{"compound": "polar Pca2₁ HfO2 containing La on 6.25% of cation sites together with compensating O-site vacancies on 1.56% of O sites", "system": "clamped to the polar phase's (001) plane at 0% biaxial strain, in its own lowest orientation, one quasi-random Hf30La2O63 cell", "method": "PBEsol", "remark": "not checked against measurements", "minimum pseudocubic lattice parameter [angstrom]": 5.044, "intermediate axis length of the pseudocubic unit cell [angstrom]": 5.088, "maximum pseudocubic lattice parameter [angstrom]": 5.259}
{"compound": "SiO2 on Si0.75Ge0.25(001) strained to Si", "system": "Si dangling bond (backed by two Si and one Ge, a centre of the Pb family) near the interface, 0.9 Å into the Si0.75Ge0.25 from interface 1, total charge -1, reaction: Si-H → bare Si + H in a nearby bond", "method": "HISS", "remark": "one path at one site in one model; the bonds that change differ from those named; the products have a lower arrangement; the same calculation in HSE06 missed its lab check", "energy of the final state relative to the neutral passivated site alone and an electron at the conduction edge of Si0.75Ge0.25 [eV]": 2.92}
{"compound": "hydroxylated (0001) face of La2O3 in the hexagonal phase with an areal density of 10.0 OH per nm²", "system": "band of the Mo-O stretch of OH bonded to two La and Mo (one mode per cell) at the reacting site after the step O-H* + MoO2Cl2 → O-MoO2Cl* + HCl, 1.2 nm² cell", "method": "r²SCAN+rVV10", "remark": "such values missed their lab check in r2SCAN+rVV10; one of several forms of this termination; the product may have lower forms", "ν̃_harm [1/cm]": 502, "harmonic frequency ω of the deuterated analog (D for H) [1/cm]": 495}
{"compound": "aqueous-phase Si-H cleavage reaction between HF and the Si(SiH3)3-H cluster representing silicon", "system": "no further explicit waters, etchant at 1 mol/L, direct path with no adduct", "method": "LC-ωPBE-D3(BJ)/SMD//B3LYP-D4", "remark": "this method missed its lab check", "activation free energy at 25 °C (largest rise from the reactants or any earlier minimum) [kJ/mol]": 179.1, "base-10 logarithm of the per-bond Eyring rate in s⁻¹ at 25 °C and an etchant concentration of 1 mol L⁻¹": -18.6}
{"compound": "acid-base equilibrium Bi(C4H4O6)(H2O)5⁺ = Bi(C4H3O6)(H2O)3⁰ + 2 H2O + H⁺ in aqueous medium", "system": "ligand, in any protonation state: L-tartrate", "method": "LC-ωPBE-D3(BJ)/SMD//B3LYP-D4 with no outer waters and a literature proton hydration energy", "remark": "the same calculation in ωB97M-V/SMD missed its lab check; the method's mean absolute error on like measurements is 4.1 log units", "−log Ka at 25 °C": -1.2}
{"compound": "gaseous FeCpEt(CO)2", "system": "name: dicarbonyl(cyclopentadienyl)(ethyl)iron", "method": "ωB97X-D3(BJ)", "zero-point energy [eV]": 4.631}
{"compound": "ZrCl4 on GaN(10-10) with every top Ga capped by one OH and every top N capped by one H", "system": "coverage 1.01 per nm², intact", "method": "r²SCAN+rVV10", "net Bader charge of the adsorbate [e]": -0.11, "change in vacuum level on adsorption [eV]": 1.39}
{"compound": "gaseous SeCl(NiPr2)", "system": "name: chloro(diisopropylamido)selenium", "method": "binary-encounter-Bethe (BEB) theory on Hartree-Fock orbitals with an ωB97M-V threshold", "remark": "not checked against measurements", "total electron-impact ionization cross section Q_ion(70 eV) [Å²]": 24.5, "total electron-impact ionization cross section Q_ion(100 eV) [Å²]": 23.7, "total electron-impact ionization cross section Q_ion(200 eV) [Å²]": 18.7, "total electron-impact ionization cross section Q_ion(500 eV) [Å²]": 10.8, "total electron-impact ionization cross section Q_ion(1000 eV) [Å²]": 6.54}
{"compound": "cyclo[C(CH2CH3)CH2CH2CH2CH2]* → cyclo[C(CH2CH3)CH2CH2CH2CH]* + H* on Rh(100)", "method": "harmonic transition-state theory on optB88-vdW//rev-vdW-DF2", "remark": "the same calculation in rev-vdW-DF2 missed its lab check on barriers", "log10 of the forward rate constant in s⁻¹ at 200 °C": 12.3, "log10 of the forward rate constant in s⁻¹ at 300 °C": 12.4, "log10 of the forward rate constant in s⁻¹ at 400 °C": 12.5, "common logarithm of the rate constant of the back reaction in s⁻¹ per site, at 300 °C and unit coverages": 7.0}
{"compound": "isolated Cl atom on a single WS2 layer", "method": "transition-state theory on PBEsol", "remark": "the same calculation in r2SCAN+rVV10 missed its lab check on barriers; the prefactor is assumed, and may be tenfold off", "single-path hopping rate in the most favorable direction at 25 °C [s⁻¹]": 3e+09, "single-path hopping rate in the most favorable direction at 100 °C [s⁻¹]": 1.8e+10, "single-path hopping rate in the most favorable direction at 250 °C [s⁻¹]": 1.4e+11, "single-path hopping rate in the most favorable direction at 400 °C [s⁻¹]": 4.8e+11}
{"compound": "the Si vacancy on Si-terminated ThSi2-type LaSi2(101)", "system": "top atoms shifted to the lowest form found in the cut's own cell", "method": "RPBE + transition-state theory with r²SCAN vibrations", "remark": "the same calculation in r2SCAN missed its lab check on pure metals' adatoms; this form of the face wouldn't be stable in equilibrium", "log10 D of the defect itself, not weighted by its concentration, in cm²/s at 300 °C along [010]": -8.2}
{"compound": "amorphous In-Ga-Zn-O (In:Ga:Zn = 1:2:1)", "system": "O atom (bonded to 2 Ga and 1 Zn at 1.80 to 1.97 Å), defect-free, quenched sample 8", "method": "r2SCAN", "remark": "such values missed their lab check; a learned potential made the glass", "¹⁷O C_Q [MHz]": 5.55, "EFG asymmetry parameter η": 0.40}
{"compound": "elementary step N2H4* → NH2NH* + H* on NH-covered Ru(10-15) with 8.9 preadsorbed NH per nm²", "system": "1.35 nm² cell", "method": "harmonic transition-state theory on optB88-vdW//rev-vdW-DF2", "remark": "the same calculation in rev-vdW-DF2 missed its lab check on clean surfaces' barriers", "log10 of the forward rate constant in s⁻¹ at 200 °C": 5.6, "log10 of the forward rate constant in s⁻¹ at 300 °C": 6.7, "log10 of the forward rate constant in s⁻¹ at 400 °C": 7.6, "common logarithm of the rate constant of the back reaction in s⁻¹ per site, at 300 °C and unit coverages": 5.9}
{"compound": "lanthanum- and gadolinium-doped Pca2_1 Hf0.5Zr0.5O2 with the two dopants on 6.25% and 6.25% of the cation sites respectively and 3.12% of the O sites vacant for charge compensation", "system": "stress-free, one quasi-random Hf14Zr14La2Gd2O62 cell, lowest unconstrained path found for polarization reversal in 32 formula units", "method": "r2SCAN", "remark": "not checked against measurements", "ferroelectric switching energy barrier [meV per formula unit]": 81.8}
{"compound": "monoclinic ZrO2", "space_group": "P21/c", "system": "Tc on Zr's site, net spin 1 μB at charge -4 and 0 μB at charge -5", "method": "HSE06", "remark": "one charge is never the lowest (negative U)", "(−4/−5) transition level above the valence band [eV]": 4.82, "(−4/−5) transition level below the conduction band [eV]": 0.47}
{"compound": "Ir(111)-(2×2) with 0.25 ML of O in fcc sites", "system": "surface Ir atom (bonded to 9 Ir, and to Br of the adsorbate; 1.2 Å below the adsorbate-free surface's top heavy atom; one of 2 alike) beside intact adsorbed TiBr4, coverage 0.98 per nm²", "method": "RPBE ΔSCF on r²SCAN+rVV10 geometries", "remark": "its lab check passed, but had no case like this; at best metastable, as a reacted form is lower; a bond of the surface opens", "Ir 4f7/2 core-level binding energy relative to EF (calibrated against one experimental peak) [eV]": 60.44, "ΔBE(Ir 4f7/2) vs. the substrate peak [eV]": -0.36}